HSE06+D3(BJ) run on C2H3N [P21/c], at 6 GPa finished: computed lowest direct bandgap = 7.648 eV, mh* (harmonic average over directions) = 2.402 m_0
rVV10 run on C2HCl5 [Pnma], under uniaxial strain of +2.4% in the [001] direction finished: electron band mass = 1.98 m_0